{"formula": "B1 MgO", "case": "sodium replacing magnesium (Na_Mg), charge 0, spin 1/2, about Cs symmetry, nucleus: Na with 6 O at 2.17 to 2.23 Å, part of the defect, 2.23 Å from the atom with the most spin", "xc": "DD-PBE0 on HSE06 geometries", "remark": "HSE06, which gave the structure, may spread the hole too far; its structure isn't quite that of the measured centre", "sodium-23 electric quadrupole coupling constant eQV_zz/h [MHz]": 3.34, "atomic spin population (Voronoi partitioning) [electrons]": 0.005}